Relaxed structures from a DFT study of interstitial O near the interface of amorphous Al2O3 on amorphous InGaZnO4

They can include metastable forms and reference structures, such as a clean host or a free molecule. Learned potentials proposed many of the starting structures, and made any amorphous part.

A periodic cell (Al104Ga40In40O317Zn40, charge -2), relaxed in HSE06:
541
Lattice="11 11 0 -11 11 0 0 0 25.6374" pbc="T T T"
O 5.29 6.917 0.08
O -3.427 9.461 0.199
O 0.232 9.908 0.213
Ga -2.725 14.69 0.214
O 0.222 20.91 0.221
Ga -2.737 3.736 0.279
In 2.474 3.832 0.428
In 2.575 14.96 0.517
O -5.314 7.221 0.622
Zn -4.138 11.2 0.631
Zn -7.477 11.518 0.648
Zn 6.917 11.284 0.657
Zn 3.505 11.579 0.662
O -1.92 16.266 0.798
Ga -5.53 16.15 0.92
Ga -5.328 5.335 1.047
In -7.428 7.551 1.046
O -2.104 5.324 1.059
In -0.127 6.105 1.11
In 3.406 7.377 1.081
O 1.296 7.709 1.118
In -1.609 9.054 1.054
O -5.244 14.154 1.087
In 0.025 17.134 1.122
O 1.422 18.72 1.091
In -1.792 20.047 1.062
O 5.798 14.237 1.165
O 3.657 5.258 1.345
O 3.825 16.425 1.279
O -1.958 2.677 1.599
Zn -0.055 2.879 1.65
O -7.697 9.819 1.596
O 3.289 9.855 1.56
O -7.989 13.159 1.625
O -1.991 13.717 1.622
Zn -0.07 13.891 1.623
O 0.333 0.958 1.713
O 7.207 7.947 1.674
O 0.337 11.951 1.723
O 3.038 13.223 1.674
Zn -9.591 9.64 1.796
Zn 1.432 9.665 1.8
Zn -2.868 17.275 2.073
O 0.808 4.499 2.209
O 0.915 15.459 2.182
O -5.214 11.281 2.295
O 5.791 11.273 2.351
O -1.193 18.484 2.413
O -1.308 7.489 2.51
O -2.186 10.506 2.5
O 8.741 10.578 2.511
Ga -5.205 13.104 2.534
Ga 5.728 13.111 2.546
O -4.703 16.471 2.625
O -4.648 5.584 2.83
Zn -2.591 5.803 2.935
O 4.294 7.724 2.956
O -6.724 7.723 3.065
Ga -0.625 11.248 3.112
Ga 10.33 11.273 3.074
In 4.216 9.898 3.42
Ga -8.151 13.022 3.434
Zn -2.191 2.862 3.499
O 0.455 9.704 3.505
In -6.752 9.896 3.47
Ga 2.789 13.044 3.477
Zn -2.16 13.895 3.532
O 0.388 20.724 3.481
O 1.24 6.773 3.745
In 6.25 7.459 3.725
O 1.098 17.703 3.699
O -3.843 13.044 3.768
O 7.1 13.093 3.778
O -6.399 13.674 3.846
Ga 1.391 4.913 3.942
Ga -0.168 7.931 3.912
O 4.566 13.676 3.892
Zn 4.971 15.688 3.932
Ga -0.238 18.938 3.911
Zn -5.965 15.753 3.977
Ga 1.328 15.871 3.994
In -3.606 10.914 4.128
In 7.317 10.955 4.128
O -8.103 11.361 4.171
O 2.885 11.371 4.167
O 1.642 3.024 4.331
O -1.739 4.543 4.257
In -5.021 7.345 4.27
Zn 2.898 18.104 4.284
Zn 3.084 7.101 4.441
O -4.985 9.404 4.394
O 1.59 14.03 4.408
O -0.905 1.469 4.464
O 5.934 9.414 4.54
O -0.922 12.375 4.502
O 3.239 5.152 4.581
O -1.376 15.239 4.593
O 3.215 16.172 4.561
O -3.029 17.942 4.79
O -3.148 6.901 4.955
Zn -9.426 10.166 5.032
O -8.049 8.832 5.131
Zn 1.669 10.101 5.077
O 3.139 8.864 5.167
Ga -5.287 13.411 5.448
O -4.765 15.19 5.429
O -2.292 10.079 5.538
O 8.708 10.118 5.469
Ga 5.718 13.468 5.487
O 6.151 15.275 5.5
Zn 0.127 2.982 5.633
O -0.436 8.069 5.681
Zn -0.031 14.13 5.659
O -0.387 19.157 5.692
O 0.832 4.905 5.849
O 5.256 6.777 5.766
In -2.768 16.089 5.808
In -2.799 5.02 5.935
O -4.443 11.882 5.913
O 6.713 12.027 5.974
O 0.936 16.021 5.971
O -5.973 6.871 6.122
In 2.779 4.058 6.372
In 2.785 15.08 6.413
In -2.417 19.239 6.387
In -2.391 8.224 6.506
In 4.753 8.589 6.548
In -1.169 11.506 6.489
In 9.762 11.565 6.454
O -6.833 13.363 6.568
O 4.185 13.393 6.601
Zn 0.202 6.513 6.707
O 0.856 10.694 6.742
O -10.208 10.764 6.724
Zn 0.249 17.625 6.733
In -7.145 8.336 6.938
O -1.238 2.613 7.045
Zn -8.217 11.976 7.085
Zn 2.746 12.007 7.067
O 1.51 2.547 7.173
O 4.337 10.568 7.183
O -1.177 13.512 7.152
O 1.52 13.568 7.192
Zn -5.342 16.425 7.228
O -1.697 6.318 7.341
O -6.847 10.43 7.289
O -1.686 17.422 7.308
Zn -5.383 5.424 7.367
O 1.508 7.595 7.648
O 6.891 8.839 7.57
O 1.703 18.775 7.645
In -4.585 10.835 7.652
In 6.452 10.972 7.701
O -3.532 15.444 7.67
O -3.595 4.421 7.772
O -3.963 8.813 7.784
O 4.044 4.549 7.95
Ga 0.842 9.268 7.95
Ga 0.822 20.392 7.971
O -2.548 11.417 8.147
O 4.001 15.531 8.058
O 8.495 11.437 8.171
In -2.879 13.586 8.47
In 8.118 13.585 8.506
Ga -6.536 13.764 8.524
O -4.881 12.919 8.644
Ga 4.424 13.733 8.576
O 4.303 8.332 8.684
O -0.849 9.123 8.723
O 6.115 12.928 8.723
O -0.845 20.148 8.74
In 0.257 3.053 8.796
In 0.264 14 8.823
Zn -2.5 16.559 8.937
Zn -2.496 5.543 9
O -6.804 8.365 9.03
Ga 3.929 10.193 9.005
O -7.63 12.225 9.11
O 3.376 12.16 9.069
O 6.002 6.13 9.182
Ga -7.091 10.271 9.178
O -5.069 6.135 9.265
Zn 2.457 7.466 9.286
O 2.086 9.764 9.291
O -9 9.848 9.379
O 0.002 1.168 9.633
O -1.566 3.818 9.629
In -4.695 8.162 9.635
In 6.302 8.167 9.557
O -1.565 14.85 9.617
Zn 2.256 18.644 9.593
O 5.731 10.348 9.738
O 0.033 12.106 9.655
O -5.28 10.407 9.774
O 1.688 3.958 9.971
In -1.587 10.925 9.972
In 9.438 10.938 10.013
O 1.663 14.923 10.032
Zn 1.762 11.477 10.148
O -2.669 7.077 10.232
Ga -0.986 7.918 10.177
Zn -9.275 11.592 10.178
O -2.687 18.127 10.189
Ga -1.011 18.945 10.188
Ga 4.789 5.341 10.313
O -6.452 14.493 10.334
Ga 4.684 16.307 10.325
O 0.494 6.929 10.421
O 4.503 14.447 10.395
O 0.49 17.968 10.428
Zn -4.813 12.255 10.54
Zn 6.157 12.209 10.585
O -2.868 12.512 10.578
O 8.113 12.472 10.613
O 3.341 6.523 10.657
O 3.222 17.453 10.757
Ga 2.893 3.104 11.147
Ga 2.849 14.05 11.212
O -1.254 9.381 11.346
O -1.241 20.397 11.373
In 1.187 5.381 11.583
In 1.187 16.354 11.616
In -1.803 2.842 11.714
O 2.21 12.423 11.736
In -1.781 13.873 11.701
O -8.776 12.512 11.755
O -5.103 8.496 11.945
O -7.613 9.377 11.876
O 3.387 9.374 11.903
O -5.55 5.937 12.002
O 5.493 5.96 11.985
Zn -3.455 6.267 11.96
Ga -6.767 7.527 11.98
Ga 4.248 7.56 11.974
O 5.905 8.522 11.968
Zn -3.44 17.297 11.957
O -0.038 3.702 12.178
O -5.717 12.23 12.219
O 5.291 12.216 12.268
O -0.042 14.716 12.259
O 2.86 4.37 12.45
O -2.843 4.522 12.419
Zn -5.993 10.347 12.401
O -2.866 15.537 12.391
Zn 4.98 10.341 12.468
O 2.834 15.297 12.532
O -0.856 12.121 12.818
O -0.821 1.163 12.865
Ga 1.008 1.339 13.121
Ga -1.201 8.922 13.124
Ga 0.97 12.26 13.084
O -2.705 7.742 13.226
O -2.694 18.757 13.227
Ga -1.2 19.939 13.161
Zn 4.357 4.983 13.428
Ga -8.702 9.127 13.362
Ga 2.282 9.098 13.364
Zn 4.373 15.914 13.424
O 3.315 7.311 13.516
O 0.553 8.255 13.457
O 3.29 18.36 13.523
O 0.559 19.298 13.475
O 0.587 5.595 13.668
Ga 5.956 13.048 13.729
Ga -5.07 13.067 13.684
O 0.576 16.633 13.665
Ga -4.315 8.431 13.759
Ga 6.692 8.442 13.776
O -3.224 13.2 13.794
O 7.808 13.199 13.834
Al 0.008 3.991 13.924
O -9.427 10.794 13.941
O 1.537 10.741 13.957
O -5.136 14.872 13.999
O 5.893 14.855 14.017
Al 0.07 15 14.044
Al -3.22 4.064 14.08
O -4.76 10.179 14.068
O 6.264 10.194 14.097
Al -3.233 15.067 14.05
O 1.052 13.559 14.335
O 1.051 2.659 14.379
O -1.5 9.926 14.611
O 9.491 9.935 14.647
Al 0.659 6.956 14.682
Al 0.647 17.988 14.691
In -1.698 12.068 14.784
In 9.317 12.059 14.834
O -1.541 14.818 14.836
O -1.503 3.865 14.866
O -3.515 16.577 15.043
O -3.52 5.568 15.06
O -7.888 9.227 15.129
O 3.116 9.206 15.115
O -5.246 7.599 15.223
O 5.75 7.603 15.229
Al -7.342 7.499 15.335
Al 3.672 7.498 15.349
O 4.156 5.698 15.396
O -5.692 12.454 15.361
O 5.331 12.454 15.404
O 4.141 16.69 15.357
O -0.792 7.213 15.624
O 2.001 6.76 15.75
Al 1.966 10.415 15.708
Al -9.036 10.451 15.687
Al -4.823 10.931 15.661
Al 6.201 10.931 15.698
O -0.791 18.244 15.658
Al -5.161 5.661 15.837
Al -5.143 16.673 15.84
O 1.991 17.764 15.759
O 3.085 3.432 15.909
O 3.089 14.396 15.873
Al 1.415 2.562 16.148
Al -2.355 6.478 16.083
Al -1.15 8.952 16.059
Al 1.416 13.517 16.095
O 0.683 15.263 16.135
Al 2.467 16.04 16.105
Al -2.363 17.491 16.08
Al -1.174 19.979 16.129
Al 2.514 5.087 16.197
O -3.184 11.305 16.206
O 7.835 11.309 16.252
O -8.752 12.024 16.325
O 2.248 11.995 16.33
O -0.451 1.892 16.448
O 0.726 4.29 16.441
O -2.793 8.237 16.384
O 8.176 8.24 16.373
O 0.478 9.623 16.409
O -0.459 12.869 16.434
Al -6.392 13.754 16.428
O 0.477 20.676 16.383
Al 4.592 13.735 16.467
Al -1.149 3.584 16.705
Al -1.158 14.566 16.656
O -5.465 9.744 16.787
O 5.535 9.752 16.795
O -5.223 15.077 16.776
O 5.75 15.08 16.8
Al -4.48 8.208 16.925
Al 6.495 8.213 16.947
O -2.077 5.132 17.222
O -2.904 13.778 17.224
O 8.085 13.794 17.238
O -2.066 16.122 17.191
O -7.039 7.66 17.294
O 4.01 7.676 17.349
O -4.341 6.381 17.362
O -4.332 17.376 17.372
Al -3.709 4.296 17.638
Al -3.69 15.286 17.623
O 2.723 10.141 17.669
O -8.272 10.163 17.685
Al -6.808 9.307 17.835
Al -3.091 12.129 17.765
Al 7.888 12.15 17.806
Al 4.216 9.339 17.887
O -6.691 12.911 17.931
O 2.529 16.21 17.873
O 2.62 5.268 17.965
O 4.272 12.898 17.973
O 1.542 2.547 18.131
Al 1.012 9.54 18.124
O 1.532 13.568 18.078
Al 0.981 20.581 18.09
Al -8.365 12.05 18.163
Al 2.616 12.03 18.182
Al 2.724 17.878 18.33
O -0.719 3.482 18.545
Al 1.126 4.337 18.513
Al 2.864 6.911 18.497
O -0.686 14.494 18.5
O -0.84 20.08 18.519
O 1.436 7.918 18.637
O -0.771 9.059 18.607
O -4.503 11.513 18.642
Al 1.141 15.3 18.619
O 1.358 18.942 18.554
Al -0.116 1.785 18.698
O -4.268 8.479 18.704
O 6.747 8.497 18.718
O 6.48 11.547 18.673
O -1.662 11.785 18.733
Al -0.108 12.781 18.66
O -10.136 11.188 18.849
O 0.878 11.193 18.83
O 9.325 11.789 18.759
O 0.084 5.745 18.867
O 0.102 16.736 18.87
Al -3.797 6.769 19.148
Al -3.807 17.801 19.145
Al -1.549 5.036 19.24
Al -1.553 16.027 19.213
O -3.545 4.729 19.342
Al -0.285 7.414 19.314
O -3.504 15.673 19.329
O -2.068 17.814 19.313
Al -0.321 18.419 19.257
O -2.067 6.824 19.371
Al -5.877 12.474 19.464
Al 5.085 12.466 19.518
O -6.454 9.331 19.616
O 4.562 9.478 19.607
Al 9.439 10.269 19.65
Al -1.498 10.289 19.656
Al -4.615 9.943 19.782
Al 6.334 9.931 19.832
O -7.641 11.855 19.879
O 3.442 17.746 19.944
O 3.289 11.855 19.954
O 3.538 6.753 20.134
O 1.811 4.258 20.327
O -5.071 6.376 20.331
O 1.856 15.251 20.336
O 6.024 6.326 20.375
O -5.006 13.765 20.438
O 0.408 1.875 20.484
O 7.966 10.146 20.526
O -2.998 10.151 20.486
O 0.443 12.91 20.455
O 5.933 13.813 20.459
Al -6.162 7.754 20.724
Al -10.068 11.162 20.729
Al 1.009 11.197 20.717
O -8.958 9.737 20.827
O 2.026 9.712 20.834
Al -4.802 15.571 20.78
Al 6.123 15.617 20.784
Al -7.266 10.428 20.933
O -5.423 11.318 20.873
O 5.585 11.367 20.927
O -1.239 15.709 20.947
O -1.236 4.69 20.966
O 0.127 7.431 21.037
Al 3.739 10.357 20.998
Al 2.922 16.482 21.05
O 0.091 18.463 20.981
Al 2.922 5.416 21.08
O -0.554 10.4 21.085
O -0.588 21.322 21.073
Al 4.968 7.481 21.267
Al 1.266 3.001 21.445
O -4.793 8.765 21.429
O 6.202 8.783 21.523
Al 1.287 14.009 21.471
O 4.356 4.487 21.61
O 4.346 15.595 21.643
Al 0.072 5.75 21.838
Al 1.692 8.155 21.809
Al -4.396 12.625 21.778
Al 6.549 12.678 21.823
Al 0.03 16.791 21.821
Al 1.636 19.165 21.762
O -7.387 8.269 21.978
O 3.599 8.411 22.133
Al -3.403 9.598 22.11
O 1.809 17.296 22.149
O 1.849 6.26 22.201
Al 7.586 9.638 22.179
O -2.761 13.328 22.2
O 8.222 13.347 22.228
O -3.837 4.865 22.291
O -3.829 15.844 22.326
Al -2.168 4.177 22.387
Al -2.147 15.21 22.393
O -10.037 11.406 22.532
O 1.028 11.448 22.527
O -8.354 13.401 22.46
O 2.67 13.472 22.506
O 0.454 3.97 22.641
O 0.437 14.998 22.633
O -7.161 10.915 22.732
O 3.897 10.96 22.804
Al -0.383 10.237 22.855
Al -6.889 14.279 22.859
Al 4.114 14.389 22.918
Al -0.431 21.2 22.87
O 5.132 6.658 22.991
O -1.944 9.058 22.958
O -3.989 11.091 22.983
O 7.003 11.146 23.047
O -1.951 20.04 22.982
O -1.213 5.918 23.104
O -5.436 13.298 23.086
O 5.595 13.454 23.133
O -1.26 16.945 23.087
O 0.741 8.848 23.277
Al -8.574 11.81 23.284
Al 2.482 11.864 23.308
O 0.75 19.839 23.257
O -5.988 6.478 23.586
Al -6.868 7.946 23.611
Al -4.451 5.766 23.691
Al -1.733 7.451 23.732
Al -5.655 10.853 23.675
Al -4.469 16.842 23.692
Al 4.186 7.962 23.773
Al 5.366 10.806 23.809
Al -2.319 12.687 23.802
Al 8.612 12.659 23.833
Al -1.779 18.448 23.818
O -1.02 11.515 24.139
O 9.964 11.538 24.149
O -1.7 14.502 24.135
O -1.723 3.527 24.177
O -3.434 7.163 24.155
O -5.63 9.149 24.201
Al 0.043 3.917 24.311
Al 0.081 14.924 24.322
O -3.46 18.167 24.337
O 5.357 9.145 24.436
O -6.973 14.48 24.619
O 4.019 14.492 24.684
O 2.823 19.104 24.74
O 2.761 7.961 24.771
O -8.892 11.543 24.95
Al 0.993 8.381 25.001
O 2.105 11.567 24.962
Al -5.31 13.616 24.953
Al 5.677 13.678 25.012
O -4.41 15.558 24.995
Al 1.008 19.418 25.003
O -4.358 4.627 25.086
O -3.51 12.943 25.125
O 0.941 5.114 25.209
O -0.778 7.658 25.212
Al -4.452 8.226 25.151
O -5.828 11.791 25.184
O 5.166 11.862 25.241
O 7.467 13.004 25.168
O 1.03 16.105 25.194
O -0.736 18.663 25.227
O 0.559 2.573 25.339
O 0.493 13.562 25.343
Al 0.386 0.722 25.482
Al 6.582 8.212 25.547
O 7.643 9.707 25.537
Al 0.396 11.742 25.485
